With DFT-LDA, we obtain for a neutral Cu-on-Zr antisite in ZrTiCu2Si4 (space group P4mm) (32-atom cell, from the pure elements) (remark: doubtful: it includes the strain energy of another functional's geometry) a formation energy E_f of 4.1 eV. Calculations on LaNiO6I (space group P312, trigonal) with r2SCAN meta-GGA yield a magnetization M of 0.2 μB per atom. With GGA-PBEsol, we obtain for Zr substituting for Zn in ZnO2 (space group Pa-3) (1 in 16) a cell spin magnetic moment of 2 μB and a maximum local spin moment of 0.153 μB. With GGA-PBEsol, we obtain for ordered Mg2In2.5Ga0.5(001) (space group P-1, triclinic) (film thickness 13.5 Å) a work function of 3.9 eV. Calculations on a neutral tantalum antisite on the ruthenium site (TaRu) (next to 8 Ru and 4 Ti) in TiTaRu6 (space group P4/mmm, tetragonal) (32-atom supercell) with SG4 yield an electronic DOS in a window of about ±0.4 eV centered on the Fermi energy of 1.084 states/eV per atom. Calculations on SrAg2Zn2(100) (space group P4/nmm, tetragonal) (film thickness 8.9 Å) with HISS (remark: doubtful) yield an electronic DOS in a window of about ±0.2 eV centered on the Fermi energy of 0.401 states/eV per atom. With HSE06 hybrid DFT, we obtain for KLiMnCl6(11-20) (space group P312, trigonal) (film thickness 12.5 Å) a mean distance to the closest neighbouring atom of 2.338 Å, a separation of the film's two opposite outermost atomic planes of 12.64 Å and a shortest interatomic distance d_min of 2.139 Å. With DFT-LDA, we obtain for Sc2NiAl(110) (space group P4/mmm, tetragonal) (film thickness 6.8 Å) an electronic DOS in a window of about ±0.2 eV centered on the Fermi energy of 0.917 states/eV per atom. Calculations on Sc2ZrN2 (space group R-3m) with PET-OMat-S (machine-learned potential) (remark: without LO-TO splitting) yield a highest Γ-point phonon frequency of 495 cm^-1. With HSE06 hybrid DFT, we obtain for phosphorus at the antimony position (PSb) in KBi2SbO6 (space group R3, rhombohedral) (1 in every 4 substituted) (remark: doubtful: the cells may differ in a second way, such as a distortion that only some of them made, so their differences needn't come from the stated change) a length of lattice vector a of 5.903 Å, a lattice constant c of 15.77 Å and a per-atom volume change ΔV/V0 of 0.371 %. With r²SCAN+SOC, we obtain for V8Ir(100) (space group I4/mmm, tetragonal) (film thickness 13.3 Å) a work function of 4.0 eV. With r²SCAN+SOC, we obtain for La2Zn6SiGe (space group Amm2) a computed band gap of 0.0 eV. Calculations on ZrGaSe(100) (space group P4/nmm, tetragonal) (film thickness 9.1 Å) with DFT-LDA yield an electronic DOS in a window of about ±0.2 eV centered on the Fermi energy of 0.676 states/eV per atom. With OFR2, we obtain for Pd3Te2(110) (space group Cmcm, orthorhombic) (film thickness 11.1 Å) a work function of 4.7 eV. With HSE06 hybrid DFT, we obtain for ordered Ge0.4Si0.6 (space group Imma, orthorhombic) a computed largest spacing between adjacent energy levels near the Fermi level of 1.024 eV and a computed ε(lowest unoccupied) − ε(highest occupied) of 1.024 eV. With r2SCAN meta-GGA, we obtain for chlorine at the tellurium position (ClTe) (site 1 of 2) in Y6GeTe3Se2 (space group C2/m, monoclinic) (1 in every 9 substituted) a length of lattice vector a of 7.257 Å, a b of 12.55 Å, a lattice constant c of 7.454 Å, an avg. dopant–NN distance (6 neighbors) of 3.171 Å and a per-atom volume change ΔV/V0 of -0.817 %. With DFT-LDA, we obtain for neutral interstitial platinum (Pt_i) in Zr4PtSi (space group P4/mcc, tetragonal) (24-atom supercell) an electronic DOS in a window of about ±0.4 eV centered on the Fermi energy of 0.942 states/eV per atom. With BEEF-vdW, we obtain for the (001) surface of Zr5C4N (space group Immm) (16.4 Å film) a work function of 3.5 eV. Calculations on Pd6CuAl2 (space group Fmmm, orthorhombic) with LDA (VWN) yield an electronic DOS in a window of about ±0.2 eV centered on the Fermi energy of 0.345 states/eV per atom. Calculations on Nb substituting for Ni in Ni2SiO4 (space group Fd-3m) (1 in 8) with vdW-DF (remark: doubtful: it includes the strain energy of another functional's geometry) yield an energy of substitution of -2.0 eV. With HSE06 hybrid DFT, we obtain for CaZnGa3(100) (space group I4mm, tetragonal) (film thickness 4.1 Å) an electronic DOS in a window of about ±0.2 eV centered on the Fermi energy of 0.374 states/eV per atom. With TASK, we obtain for the (100) surface of Pb2SnS3 (space group Immm) (8.3 Å film) a VBM depth below vacuum of 4.5 eV. With HSE12, we obtain for Cr3Rh4(001) (space group C2/m, monoclinic) (film thickness 11.6 Å) an electronic DOS in a window of about ±0.2 eV centered on the Fermi energy of 0.686 states/eV per atom. Calculations on Sc5AsTe5 (space group C2/m, monoclinic) with SOGGA (remark: doubtful: it includes the strain energy of another functional's geometry) yield an E_f of -1.2 eV atom⁻¹.